Calculated properties

CsRbGd2Te4 (P-6m2, hexagonal); r2SCAN+rVV10; separation of the two highest valence bands in the VBM spin channel: 0.00 eV
MnAu2(CN)8·8H2O (P-1); r2SCAN+rVV10; separation of the two highest valence bands in the VBM spin channel: 0.13 eV; E_VBM − E_VBM(opposite spin): 2.68 eV
Ca5UN4 (C2/m, monoclinic); DFT (r2SCAN); separation of the two highest valence bands in the VBM spin channel: 0.03 eV
CsRbGd2S4 (P-6m2, hexagonal); r2SCAN+rVV10; separation of the two highest valence bands in the VBM spin channel: 0.00 eV
Rb2PbPuTe4 (P2/m, monoclinic); r2SCAN+rVV10; separation of the two highest valence bands in the VBM spin channel: 0.12 eV
LaFeO2(O2) (P-1, triclinic); r2SCAN+U; separation of the two highest valence bands in the VBM spin channel: 0.15 eV
Cu(SO4)2 (C2/m, monoclinic); r2SCAN+rVV10; separation of the two highest valence bands in the VBM spin channel: 0.27 eV
K2MgMnF6 (Fm-3m, cubic); r2SCAN+U; separation of the two highest valence bands in the VBM spin channel: 0.01 eV
BaCaCuF7 (P2_1/c, monoclinic); DFT (r2SCAN); separation of the two highest valence bands in the VBM spin channel: 0.00 eV
CaLa2MnO6 (R-3, rhombohedral); r2SCAN+U; separation of the two highest valence bands in the VBM spin channel: 0.00 eV
Ba2MnScS5 (Cmc2_1, orthorhombic); r2SCAN+rVV10; separation of the two highest valence bands in the VBM spin channel: 0.00 eV
MnRhVO6 (P-31c, trigonal); r2SCAN+U; separation of the two highest valence bands in the VBM spin channel: 0.00 eV
MgMo2O4 (Cm, monoclinic); r2SCAN+U; separation of the two highest valence bands in the VBM spin channel: 0.19 eV
KPuSe4 (P4/nbm); r2SCAN+rVV10; separation of the two highest valence bands in the VBM spin channel: 0.00 eV
Fr3TcO3 (P2_1/m, monoclinic); r2SCAN+rVV10; separation of the two highest valence bands in the VBM spin channel: 0.01 eV
PtCrPaO6 (P-31c, trigonal); DFT (r2SCAN); separation of the two highest valence bands in the VBM spin channel: 0.14 eV
fenaksite (KNaFeSi4O10); r2SCAN+U; separation of the two highest valence bands in the VBM spin channel: 0.20 eV; E_VBM − E_VBM(opposite spin): 1.21 eV
NaCoCl4 (P-1, triclinic); r2SCAN+U; separation of the two highest valence bands in the VBM spin channel: 0.00 eV
InCrVF6 (P312); r2SCAN+U; separation of the two highest valence bands in the VBM spin channel: 0.00 eV; E_VBM − E_VBM(opposite spin): 1.99 eV
Sr2La2MgMnO8 (P4/mmm, tetragonal); r2SCAN+U; separation of the two highest valence bands in the VBM spin channel: 0.00 eV
MgMn2(PO4)2 (P-1, triclinic); r2SCAN+U; separation of the two highest valence bands in the VBM spin channel: 0.20 eV
CrTaO4 (P21/c); r2SCAN+U; separation of the two highest valence bands in the VBM spin channel: 0.18 eV
CdPa2NpO8 (I-4m2); DFT (r2SCAN); separation of the two highest valence bands in the VBM spin channel: 0.00 eV
Na2Ce(CO3)(PO4) (P21/m); r2SCAN+U; separation of the two highest valence bands in the VBM spin channel: 0.00 eV; E_VBM − E_VBM(opposite spin): 1.91 eV